Computed values

CoPtPd4Ni2 (R3m) / DFT (PBEsol) / density of states within about 0.4 eV of the Fermi energy: 1.361 states/eV per atom / spin polarization near E_F: -45.83 % / highest spin moment of any atom: 1.996 μ_B
VCoNiSi3 (R3m, #160) / optB88-vdW / density of states within about 0.4 eV of the Fermi energy: 0.566 states/eV per atom
Ta6CN2 (P312, #149) / DFT (PBE) / density of states within about 0.4 eV of the Fermi energy: 0.317 states/eV per atom
NbVN2 (P-6, #174), neutral Nb-on-vanadium antisite defect (site 2 of 3), 36-atom simulation cell / r2SCAN+D3(BJ)-ATM / density of states within about 0.4 eV of the Fermi energy: 0.138 states/eV per atom